DFT results

formula	symmetry	case	functional	remark	result
Sc3IrO	R-3c, #167	(10-10) face, 7.0-Å-thick slab	DFT-HSE06	doubtful: it includes the strain energy of another functional's geometry	surface energy 1.32 J/m²
Zr3Ta2AlC2	P3m1, #156	(11-20) face, 4.7-Å-thick slab	DFT-PBEsol	-	work function 3.62 eV
Pt2ZnGe2	P-3m1, #164	(11-20) face, 8.6-Å-thick slab	HISS	doubtful: it includes the strain energy of another functional's geometry	surface energy 0.80 J/m²
TaSn2	P6_222, #180	(11-20) face, 6.2-Å-thick slab	DFT-HSE06	-	calculated band gap 0.00 eV
Y6Rh5Ga	Immm, #71	(001) face, 21.7-Å-thick slab	r2SCAN+rVV10	-	work function 3.45 eV
B1 PbS	-	point defect Rh_{Pb}, sublattice concentration 1/16	WC	doubtful: it includes the strain energy of another functional's geometry	substitution energy 2.44 eV
In6GaP4As3	P1, #1	neutral point defect Ga_{P} (site 1 of 4), 28-atom supercell, referenced to the pure elements	MACE-MPA-0+D3(BJ) (machine-learned potential)	-	defect formation energy 1.24 eV
TaIrRh	P6_3/mmc, #194	(10-10) face, 3.8-Å-thick slab	DFT-HSE06	-	density of states within about 0.2 eV of the Fermi level 0.624 states/eV per atom
Rb2HOBr	P21/m	(010) surface, 6.6 Å film	HISS	-	ionization potential 6.03 eV
Ta3GeSi5	C2, #5	-	DFT-PBEsol	-	calculated band gap 0.00 eV
PdCu3	I4/mmm, #139	(100) face, 7.4-Å-thick slab	r2SCAN+SOC	-	density of states within about 0.2 eV of the Fermi level 0.329 states/eV per atom
MnB	I41/amd	-	PBEsol+DMFT	-	largest lasting moment of a d shell in the paramagnet 1.316 μB; largest instantaneous moment of a d shell 2.271 μB
FrSnAs	P63mc	-	DFT-r2SCAN	-	lattice constant a 4.256 Å; lattice constant c 14.29 Å; density 6.174 g/cm³; mean distance to the nearest neighbour 3.050 Å; shortest distance between two atoms 2.766 Å
IrBiO4	P2_1/c, #14	(001) face, 11.0-Å-thick slab	N12	-	work function 5.06 eV
CaZn3Ge2	C2/m, #12	-	vdW-DF2	-	density of states within about 0.4 eV of the Fermi level 0.229 states/eV per atom
HfTiSe4	C2/m	sheet, 2 layers	r2SCAN+D3(BJ)	-	cleavage energy 0.39 J/m²
NiAgZn4	C2/m, #12	-	r2SCAN+rVV10	-	calculated band gap 0.00 eV
SnPt2Se6	P-31m	sheet, 1 layer	DFT (LDA)	-	calculated band gap 1.55 eV
BeZn3Se4	R3m, #160	point defect Sb_{Se} (site 4 of 4), sublattice concentration 1/16	r2SCAN+D3(BJ)	doubtful: the moment doesn't fit the electron count, so bands are partly filled on this k-mesh	calculated widest gap near the Fermi level 1.309 eV; calculated gap between filled and empty levels 0.000 eV
WRu2Si	P4/mmm, #123	(110) face, 6.0-Å-thick slab	MVS	-	work function 4.73 eV
Sr4Ca3Au2	C2/m, #12	-	DFT-HSE06	-	calculated band gap 0.00 eV
Ag5Pb2O6	P-31m, #162	point defect Bi_{Ag} (3-fold site), sublattice concentration 1/10	optB88-vdW	doubtful: it includes the strain energy of another functional's geometry	substitution energy -0.71 eV
ZrRuIrRh	Pmmm, #47	-	DFT-r2SCAN	-	density of states within about 0.4 eV of the Fermi level 0.921 states/eV per atom; energy of mixing from ZrRuIr2 and ZrRuRh2 in the P4/mmm structure -3.829 meV/atom
Sc5Sb4S	I4/mmm, #139	(110) face, 11.4-Å-thick slab	DFT (LDA)	-	density of states within about 0.2 eV of the Fermi level 0.288 states/eV per atom
Y8InSe4	I4/m, #87	-	DFT-PBEsol	-	lowest optical phonon at the zone centre (negative if imaginary) 20.18 cm⁻¹
Sc3Pd2Zn	P4/mmm, #123	(110) face, 4.7-Å-thick slab	HSEsol	doubtful: it includes the strain energy of another functional's geometry	surface energy 1.40 J/m²
V2MoMn	Fm-3m	-	DFT-r2SCAN	-	energy of formation -0.08 eV per atom
Ta2V2CN3	P3m1	neutral H interstitial, 32-atom cell, from the pure elements	DFT-r2SCAN	-	defect formation energy -0.31 eV
PtSeTe	P2_1/m, #11	(001) face, 13.6-Å-thick slab	DFT-PBEsol	-	surface energy 0.82 J/m²
Cd2SnSe4	I-4, #82	-	DFT-PBEsol	-	hole mass (harmonic mean over directions) 0.197 m_e
Y4IrTe3	Cmmm, #65	-	DFT-r2SCAN	-	density of states within about 0.4 eV of the Fermi level 0.614 states/eV per atom
Ti3C2N	C2/m, #12	point defect Hf_{Ti} (site 2 of 2), sublattice concentration 1/15	PBEsol+DMFT	-	largest lasting moment of a d shell in the paramagnet 0.062 μB; largest instantaneous moment of a d shell 1.482 μB